Computed values

Si–O bond scission by HF(aq) at SiF2-O in the SiF2O(SiH2O) ring model of strained SiO2, 3 additional explicit water molecules, 1 M etchant, associative mechanism
functional: ωB97M-V/C-PCM//B3LYP-D4
remark: this method missed its lab check
Gibbs energy of the reactant complex relative to the separated reactants (25 °C): 35.5 kJ/mol
Gibbs energy of the first intermediate relative to the separated reactants (adduct, 25 °C): -16.7 kJ/mol
Gibbs energy of the second transition state relative to the separated reactants (Si-F forms and 2 H transfers, 25 °C): 18.2 kJ/mol
Gibbs energy of the second intermediate relative to the separated reactants (adduct, 25 °C): -43.2 kJ/mol
Gibbs energy of the third intermediate relative to the separated reactants (adduct, 25 °C): -51.9 kJ/mol
Gibbs energy of the third transition state relative to the separated reactants (Si-O breaks, 25 °C): -42.4 kJ/mol

H-terminated Si(100)-(2×1), one H per surface dimer atom, bis(ethylbenzene)molybdenum adsorbed, A = 1.18 nm² per cell
functional: HSE06-D3(BJ)//r2SCAN+rVV10
remark: not checked against measurements; a structure isn't fully relaxed; an electron probably moves on adsorption; crowded by its periodic images
molecular adsorption energy (negative if bound): -0.89 eV

amorphous GaZnO_x (Ga/Zn = 1/5), Ga atom (bonded to 4 O; 3.84 Å from the defect) at an O vacancy holding one H (charge +1; as H on metal; the missing O was bonded to 1 Ga and 2 Zn; nearest metals Ga at 1.9 Å, Zn at 2.0 Å, Zn at 2.6 Å, Zn at 2.8 Å and Zn at 2.9 Å)
functional: HSE06 on r2SCAN geometries
remark: such values missed their lab check; a learned potential made the glass; includes a lasting rearrangement of the glass
quadrupole coupling C_Q of ⁷¹Ga: 10.5 MHz

Ge [Fd-3m], [111] tensile test at a constant confining pressure of 8 GPa, other stresses relaxed, stress and strain measured from the hydrostatically compressed state
functional: r2SCAN
remark: not checked against measurements
ideal tensile strength (first peak of the true stress): 21.5 GPa
engineering tensile strain at the peak stress: 20 %

scission of surface-bound CHC into surface-bound CH and a carbon adatom on the Si termination of Mo3Si(110)
functional: harmonic transition-state theory on r2SCAN+rVV10//rev-vdW-DF2
remark: the same calculation in rev-vdW-DF2 missed its lab check on barriers
log10 of the forward rate constant in s⁻¹ (200 °C): -4.3
log10 of the forward rate constant in s⁻¹ (300 °C): -1.2
log10 of the forward rate constant in s⁻¹ (400 °C): 1.0
log10 of the backward rate constant in s⁻¹ (300 °C, per site at unit coverages): 6.4

(0001) plane of graphite, one impact of a neutral 5 eV Ar atom, incidence angle 45° from the surface normal, impact parameters 1.90 and 0.92 Å to two top-layer C atoms, slab at 0 K, depth measured from the topmost host atom, positive inward
functional: r2SCAN molecular dynamics
remark: the total energy wasn't well conserved; one trajectory, not a mean
kinetic energy of the slab (at 1.3 fs): 0.00 eV
kinetic energy of the slab (at 15.6 fs): 0.01 eV
kinetic energy of the slab (at 28.6 fs): 0.06 eV
kinetic energy of the slab (at 44.2 fs): 0.42 eV
kinetic energy of the slab (at 46.8 fs): 0.53 eV
kinetic energy of the slab (at 62.4 fs): 0.95 eV

gas-phase reaction Sn(NMe2)4 → SnH(NMe2)3 + MeN=CH2
functional: ωB97M-V//PBE0-D3(BJ)
remark: not checked against measurements
reaction enthalpy at 298 K: 96.0 kJ/mol
Gibbs energy of reaction at 298 K and 1 bar: 40 kJ/mol
Gibbs energy of reaction at 500 K and 1 bar: 0.0 kJ/mol
Gibbs energy of reaction at 700 K and 1 bar: -39 kJ/mol

zincite (ZnO), oxygen–zinc divacancy (Vac_O–Vac_Zn), charge +1, spin 1/2, about C1 symmetry, nucleus: O with 4 Zn at 1.95 to 1.98 Å, 3.02 Å from the atom with the most spin
functional: HSE06
principal ¹⁷O hyperfine value (smallest in size): 1.72 MHz
principal ¹⁷O hyperfine value (middle in size): 1.76 MHz
principal ¹⁷O hyperfine value (largest in size): -16.5 MHz
core-polarization part of the isotropic ¹⁷O hyperfine coupling: 5.11 MHz

ZnEt2 adsorbed on bare bixbyite Y2O3(111), molecularly adsorbed at 0.52 per nm²
functional: RPBE-D3//r2SCAN+rVV10
remark: not checked against measurements
adsorption energy (negative if bound): -1.37 eV

adlayer of acac on Ru/Si-terminated CsCl-type RuSi(110), 0.97 nm² cell, acac: acetylacetonate
functional: r2SCAN+rVV10//rev-vdW-DF2
remark: not checked against measurements
mean formation energy per adsorbate (1.0 per nm², against CH4(g), H2O(g) and H2(g)): 5.16 eV
mean formation energy per adsorbate (2.1 per nm², against CH4(g), H2O(g) and H2(g)): 5.09 eV
mean formation energy per adsorbate (3.1 per nm², against CH4(g), H2O(g) and H2(g)): 5.37 eV
mean formation energy per adsorbate (4.1 per nm², against CH4(g), H2O(g) and H2(g)): 5.59 eV
mean formation energy per adsorbate (5.1 per nm², against CH4(g), H2O(g) and H2(g)): 6.00 eV

gaseous SnHEt3, name: triethylhydridotin
functional: ωB97M-V//ωB97X-D3(BJ)
remark: not checked against measurements
vertical ionization energy: 9.08 eV
adiabatic ionization energy: 8.19 eV

zinc-blende InP [F-43m], interstitial Mo, in the growth that favours it most, with chemical potentials relative to the elements of -0.74 eV for Mo
functional: r2SCAN+rVV10 with HSE06 band edges
remark: a lower state may be missing; not checked against measurements
formation energy with Fermi level at valence band top (charge +2): 2.77 eV
formation energy with Fermi level at valence band top (charge +1): 3.33 eV
formation energy with Fermi level in mid gap: 4.04 eV

an antiparallel bilayer of SnS2 in AbC AcB stacking, under a vertical pressure of 4 GPa, sites lettered from the bottom, anions in capitals
functional: optB86b-vdW
remark: not checked against measurements; sensitive to the choice of valence shells
interlayer spacing between the facing atomic planes: 2.511 Å

monoclinic HfO2, aluminum-fluorine pair (Al_Hf–F_i), charge -1, spin 1/2, about C1 symmetry, nucleus: Hf with 8 O at 2.04 to 2.33 Å, 2.22 Å from the atom with the most spin
functional: r2SCAN on HSE06 geometries
remark: this charge is never the stable one
net spin on the atom (in its Voronoi cell): -0.012 electrons

ligand redistribution MoF6(g) + Zn(C2H5)2(g) → Mo(C2H5)F5(g) + Zn(C2H5)F(g)
functional: PW6B95-D3(BJ)//ωB97X-D3(BJ)
remark: not checked against measurements
activation enthalpy at 298 K (from separated reactants, singlet path): 20.4 kJ/mol

non-crystalline TiO2 with 4.1 surface OH groups per square nanometer, reaction O-H* + RuCpEt(CO)2 → O-RuEt(CO)2* + CpH (RuCpEt(CO)2 = dicarbonyl(cyclopentadienyl)(ethyl)ruthenium), 1.46 nm² slab cell, gas phase at 10 Pa
functional: transition-state theory on r2SCAN+rVV10
remark: this method missed its lab check on sticking probabilities; a higher saddle may lie on the way; one patch of a glass that a learned potential made; with estimated vibrations
log10 of the prefactor of the reaction from the adsorbed state in s⁻¹ (250 °C): 12.6
log10 of the rate constant of the reaction from the adsorbed state in s⁻¹ (250 °C): 1.6